Computed values

[DFT (r2SCAN)] Ge3Si3C2 (Pmm2, no. 25), at 1.5 GPa: cell volume per atom = 15.6 Å³/atom